First-principles data

At the DD-PBE0 on HSE06 geometries level, the Va_Ga–S_N complex in hexagonal gallium mononitride (charge +1, spin 3/2, about C3v symmetry, nucleus: Ga with 4 N at 1.93 to 1.94 Å, 1.94 Å from the atom with the most spin, mean of 3 alike) (remark: the ground state is unsure; the isotropic part lacks core polarization) shows a ⁶⁹Ga isotropic hyperfine coupling of -31.6 MHz and an axial hyperfine coupling constant b of ⁶⁹Ga (with A∥ = a + 2b) of 1.31 MHz.